Simulation summary

rev-vdW-DF2 run on reaction of adsorbed BH3 with adsorbed F to give adsorbed BH2 and adsorbed HF on Mo(321) pre-covered with 10.8 F atoms per nm², A = 1.11 nm² finished: TS B···H distance (bond cleavage) = 1.59 Å, length of the forming H-F bond in the transition state = 1.22 Å, imaginary frequency of the transition state (magnitude, rigid slab) = 1121 cm^-1, net Bader charge on the adsorbate in the activated complex = -1.08 e, ZPE(TS) − ZPE(reactant state) = -0.17 eV